Calculated properties

Within PBE, α-TiPt(1 0 0) surface (film thickness 9.3 Å) is found to have a density of states within about 0.2 eV of the Fermi energy of 1.249 states/eV per atom.